First-principles data

- single Ru adatom on Co-substituted Cu(100) (Co in 1/4 of the top layer): r²SCAN+rVV10 (remark: not checked against measurements; the added element's arrangement is assumed) lowest hopping diffusion barrier 1.048 eV, exchange-mechanism migration barrier of the adatom at the surface 0.927 eV
- isolated Pd adatom on H-passivated Si(111) with one H per top-layer Si atom: DFT (PBEsol) (remark: the same calculation in r2SCAN+rVV10 missed its lab check on barriers; it lies within the top layers, so is no ordinary adatom) lowest hopping diffusion barrier 0.485 eV
- a single Ir adatom on Ir(111) with Pt in a quarter of its top layer: RPBE (remark: not checked against measurements; the added element's arrangement is assumed) lowest hopping diffusion barrier 0.875 eV
- single Ge adatom on bare Ge(100), with buckled dimers (p(2×2)): DFT (PBEsol) (remark: the same calculation in r2SCAN+rVV10 missed its lab check on barriers) lowest hopping diffusion barrier 0.435 eV, activation energy for adatom hopping in the second easiest direction 0.986 eV
- a single Co adatom on Ru(0001) with Sn in a quarter of its top layer: RPBE (remark: not checked against measurements; the added element's arrangement is assumed) lowest hopping diffusion barrier 0.740 eV
- a single Cu adatom on fcc Co(100): r²SCAN+rVV10 (remark: this method missed its lab check on barriers) lowest hopping diffusion barrier 0.443 eV
- isolated Mn adatom on clean β-Mo2N(001): r²SCAN+rVV10 (remark: this method missed its lab check on barriers; the slab's magnetism may be an artefact) lowest hopping diffusion barrier 0.449 eV
- a single Rh adatom on bare InAs(110): rev-vdW-DF2 (remark: the same calculation in r2SCAN+rVV10 missed its lab check on barriers; the adatom is metastable, as it's lower once it enters or rearranges the surface; it lies within the top layers, so is no ordinary adatom) lowest hopping diffusion barrier 0.591 eV, activation energy for adatom hopping in the second easiest direction 1.541 eV
- individual Mn atom on the (110) surface of W: r²SCAN+rVV10 (remark: this method missed its lab check on barriers) lowest hopping diffusion barrier 0.344 eV
- Cu/1T-SnS2 monolayer (single adatom): rev-vdW-DF2 (remark: the same calculation in r2SCAN+rVV10 missed its lab check on barriers) lowest hopping diffusion barrier 0.556 eV
- single Ge adatom on monolayer MoS2: HSE06//r²SCAN+rVV10 (remark: the same calculation in r2SCAN+rVV10 missed its lab check on barriers; functionals disagree on its spin) lowest hopping diffusion barrier 0.228 eV
- single silver adatom on a bare GaN(10-10) surface: r²SCAN+rVV10 (remark: this method missed its lab check on barriers) lowest hopping diffusion barrier 0.346 eV, activation energy for adatom hopping in the second easiest direction 0.663 eV